Task: estimate the hybrid DFT (HSE06) result for a film, in (10-10) orientation, of AgTl2VCl6 (about 12 Å thick (on the ordered crystal's own axes), with I for the outermost Cl).
Answer: max. atomic spin moment ms 1.823 μB

Q: What does PBEsol+U give for rhombohedral MgZnPbMnO6 (R3, rhombohedral)?
A: The max. atomic spin moment ms is 2.814 μB and the Mg2PbMnO6–Zn2PbMnO6 mixing energy (R3 endmembers as reference) is 5.960 meV/atom.

Q: What does DFT-PBEsol give for Re_Bi in hexagonal Bi2Ge3O9 (P63/m, hexagonal) (1 in 4) (remark: doubtful: two programs disagree under PBEsol)?
A: The max. atomic spin moment ms is 1.139 μB.

Q: What does mBEEF give for monoclinic CrHfCN (Cm, monoclinic)?
A: The max. atomic spin moment ms is 2.654 μB.

Task: estimate the r2SCAN+rVV10 result for monoclinic Ba2MnB2O6 (C2/m, monoclinic) (remark: not the ground state).
Answer: max. atomic spin moment ms 4.417 μB

Task: estimate the hybrid DFT (HSE06) result for the (110) surface of Fe4Pt5Ni (P4/mmm) (7.6 Å film) (remark: doubtful: the cells may be in different spin or electronic states, so their differences needn't come from the stated change).
Answer: max. atomic spin moment ms 3.586 μB

Task: estimate the DFT-PBEsol result for cubic perovskite TlMnCl3.
Answer: max. atomic spin moment ms 4.266 μB
Measurements on TlMnCl3 (phase not stated) find an ordered moment of 4.7 μB (for Mn, 77 K).

Q: What does PBEsol+SOC give for V substituting for Cu in delafossite LaCuO2 (R-3m) (1 in 8) (remark: doubtful: differences from other cells or methods may come from unequal k-meshes, smearings or other settings)?
A: The max. atomic spin moment ms is 1.789 μB.

Q: What does hybrid DFT (HSE06) give for S_Cl in monoclinic Sr2CN2ClBr (Cm, monoclinic) (1 in 6) (remark: doubtful: two programs disagree under PBEsol)?
A: The max. atomic spin moment ms is 0.789 μB.

Q: What does DFT (LDA) give for orthorhombic TlMo2O2Cl7 (Pmmn, orthorhombic)?
A: The max. atomic spin moment ms is 0.749 μB.

Q: What does B1WC give for orthorhombic AgMnZrS4 (Imma, orthorhombic) (remark: not the ground state)?
A: The max. atomic spin moment ms is 4.027 μB.

Task: estimate the mBJ result for monoclinic Fe2P2O7 (C2/m, monoclinic).
Answer: max. atomic spin moment ms 3.760 μB

Task: estimate the HISS result for tetragonal Cu2MnSiS4 (100) (I-42m, tetragonal) (7.9 Å film).
Answer: max. atomic spin moment ms 4.369 μB

Task: estimate the hybrid DFT (HSE06) result for Ti4CrCN4 (R3m).
Answer: max. atomic spin moment ms 2.546 μB

Task: estimate the TASK result for triclinic LiPVO4F (P-1, triclinic) (remark: doubtful: differences from other cells or methods may come from unequal k-meshes, smearings or other settings).
Answer: max. atomic spin moment ms 1.983 μB

Q: What does DFT (r2SCAN) give for neutral Mg_i in monoclinic MgZn3W4O16 (P2, monoclinic) (24-atom cell) (remark: doubtful)?
A: The max. atomic spin moment ms is 0.366 μB.

Q: What does DFT-PBEsol give for the (10-10) surface of NaTl2CrCl6 (P-3m1) (6.0 Å film)?
A: The max. atomic spin moment ms is 2.719 μB.

Task: estimate the RS-DDH result for neutral V_Pb (site 3 of 3) in orthorhombic ordered PbSe0.25Te0.75 (Pmmm, orthorhombic) (32-atom cell).
Answer: max. atomic spin moment ms 0.205 μB

Q: What does HLE16 give for monoclinic MgMnF4 (P21/c, monoclinic)?
A: The max. atomic spin moment ms is 4.737 μB.

Q: What does SCAN+rVV10 give for monoclinic KH3Cu2P2O8F2 (C2/m, monoclinic)?
A: The max. atomic spin moment ms is 0.746 μB.

Q: What does MS0 give for neutral Li_Sb in cubic NaLi2Sb (Fm-3m, cubic) (32-atom cell)?
A: The max. atomic spin moment ms is 0.034 μB.

Q: What does DFT-PBEsol give for the (100) surface of LiFeCl4 (I-4) (8.4 Å film)?
A: The max. atomic spin moment ms is 3.673 μB.

Q: What does DFT-PBEsol give for Fe3Co3Pt (I4mm) (remark: doubtful: the cells may differ in a second way, such as a distortion that only some of them made, so their differences needn't come from the stated change)?
A: The max. atomic spin moment ms is 2.799 μB.

Task: estimate the r2SCAN+rVV10 result for neutral V_H (site 4 of 4) in monoclinic ZnN2H4Te (P21, monoclinic) (32-atom cell) (remark: doubtful: differences from other cells or methods may come from unequal k-meshes, smearings or other settings).
Answer: max. atomic spin moment ms 0.267 μB

Task: estimate the DFT-PBEsol result for Mg2Y3CrS8 (R-3m).
Answer: max. atomic spin moment ms 2.804 μB

Task: estimate the hybrid DFT (HSE06) result for a freestanding sheet of monoclinic NiS6F2 (C2/m, monoclinic) (2 layers) (remark: not the ground state).
Answer: max. atomic spin moment ms 1.714 μB

Task: estimate the DFT (r2SCAN) result for trigonal Sr3HfFe2O9 (P-3m1, trigonal).
Answer: max. atomic spin moment ms 3.363 μB

Task: estimate the DFT-PBEsol result for the (001) surface of GdNbO4 (I41/a) (8.3 Å film).
Answer: max. atomic spin moment ms 6.872 μB

Task: estimate the r2SCAN+D3(BJ) result for monoclinic LiVSi2O6 (C2/c, monoclinic).
Answer: max. atomic spin moment ms 1.615 μB

Q: What does LDA+U give for a freestanding sheet of trigonal CoS2O6F2 (P-3, trigonal) (1 layer)?
A: The max. atomic spin moment ms is 2.655 μB.

Task: estimate the hybrid DFT (HSE06) result for Zr_Cu in delafossite CuGaO2 (R-3m, rhombohedral) (7.69% Zr) (remark: doubtful: differences from other cells or methods may come from unequal k-meshes, smearings or other settings).
Answer: max. atomic spin moment ms 0.693 μB

Q: What does HISS give for tetragonal VNbO4 (001) (I41/a, tetragonal) (5.1 Å film)?
A: The max. atomic spin moment ms is 1.583 μB.